Computed values

At the HSE06 + spin-orbit coupling level, holes in CuGaHg2Te4 (I-42m) shows a Seebeck coefficient at 600 K (doping 1e+18 per cm³) of 414 μV/K, a Seebeck coefficient at 600 K (doping 1e+19 per cm³) of 312 μV/K, a Seebeck coefficient at 600 K (doping 1e+20 per cm³) of 156 μV/K and a Seebeck coefficient at 600 K (doping 1e+21 per cm³) of 50 μV/K.

At the HSE06 + spin-orbit coupling level, holes in Sr2AuP (P21/m) shows a Seebeck coefficient at 600 K (doping 1e+18 per cm³) of 688 μV/K, a Seebeck coefficient at 600 K (doping 1e+19 per cm³) of 491 μV/K, a Seebeck coefficient at 600 K (doping 1e+20 per cm³) of 299 μV/K and a Seebeck coefficient at 600 K (doping 1e+21 per cm³) of 137 μV/K.

At the r²SCAN + spin-orbit coupling level, holes in O19Y2Zr8 (P-4m2) (remark: The holes are so heavy that they may hop rather than move in bands, which the calculation assumes) shows a Seebeck coefficient at 600 K (doping 1e+18 per cm³) of 744 μV/K, a Seebeck coefficient at 600 K (doping 1e+19 per cm³) of 546 μV/K, a Seebeck coefficient at 600 K (doping 1e+20 per cm³) of 347 μV/K and a Seebeck coefficient at 600 K (doping 1e+21 per cm³) of 151 μV/K.

At the r²SCAN + spin-orbit coupling level, holes in CuMgTe3Y (P21/m) (remark: The undoped crystal's own electrons and holes change the coefficient by 10 μV/K or more up to 10¹⁸ per cm³ at 600 K and up to 10¹⁹ at 900 K, and the second set's often at heavier doping and lower temperature too. Those values hang on the gap, and on giving electrons and holes the same relaxation time. r2SCAN usually makes a gap too narrow. HSE06 gives these bands a gap of 0.88 eV) shows a Seebeck coefficient at 600 K (doping 1e+21 per cm³) of 19 μV/K.

At the HSE06 + spin-orbit coupling level, holes in BaSr2Te3 (P-3m1) shows a Seebeck coefficient at 600 K (doping 1e+21 per cm³) of 49 μV/K.

At the HSE06 + spin-orbit coupling level, electrons in F7SnY (P21/c) shows a Seebeck coefficient at 600 K (doping 1e+21 per cm³) of -38 μV/K.

At the r²SCAN + spin-orbit coupling level, holes in Mo2Se2Te4W (P3m1) (remark: The undoped crystal's own electrons and holes change the coefficient by 10 μV/K or more up to 10¹⁹ per cm³ at 600 K and up to 10²⁰ at 900 K, and the second set's often at heavier doping and lower temperature too. Those values, of which some even have their sign reversed, hang on the gap, and on giving electrons and holes the same relaxation time. r2SCAN usually makes a gap too narrow. HSE06 gives these bands a gap of 0.71 eV) shows a Seebeck coefficient at 600 K (doping 1e+18 per cm³) of 9 μV/K.

According to HSE06 + spin-orbit coupling, electrons in Hf2Ru3Sb2 (R3m) has a Seebeck coefficient at 600 K (doping 1e+18 per cm³) of -848 μV/K, a Seebeck coefficient at 600 K (doping 1e+19 per cm³) of -652 μV/K, a Seebeck coefficient at 600 K (doping 1e+20 per cm³) of -454 μV/K and a Seebeck coefficient at 600 K (doping 1e+21 per cm³) of -260 μV/K.

According to r²SCAN + spin-orbit coupling, electrons in Sb2SiTe4 (R-3m) (remark: The undoped crystal's own electrons and holes change the coefficient by 10 μV/K or more up to 10¹⁹ per cm³ at 300 K, up to 10²⁰ at 600 K and up to 10²⁰ at 900 K, and the second set's often at heavier doping and lower temperature too. Those values, of which some even have their sign reversed, hang on the gap, and on giving electrons and holes the same relaxation time. r2SCAN usually makes a gap too narrow. HSE06 gives these bands a gap of 0.13 eV) has a Seebeck coefficient at 600 K (doping 1e+19 per cm³) of -23 μV/K.

According to HSE06 + spin-orbit coupling, electrons in Cu2La2O2SSe (P4mm) has a Seebeck coefficient at 600 K (doping 1e+18 per cm³) of -576 μV/K, a Seebeck coefficient at 600 K (doping 1e+19 per cm³) of -380 μV/K, a Seebeck coefficient at 600 K (doping 1e+20 per cm³) of -195 μV/K and a Seebeck coefficient at 600 K (doping 1e+21 per cm³) of -77 μV/K.

At the r²SCAN + spin-orbit coupling level, electrons in O7S2Sr (P-1) shows a Seebeck coefficient at 600 K (doping 1e+21 per cm³) of -34 μV/K.

According to r²SCAN + spin-orbit coupling, holes in C3H3KO3 (P21/c) (remark: The holes are so heavy that they may hop rather than move in bands, which the calculation assumes) has a Seebeck coefficient at 600 K (doping 1e+18 per cm³) of 807 μV/K, a Seebeck coefficient at 600 K (doping 1e+19 per cm³) of 608 μV/K, a Seebeck coefficient at 600 K (doping 1e+20 per cm³) of 409 μV/K and a Seebeck coefficient at 600 K (doping 1e+21 per cm³) of 208 μV/K.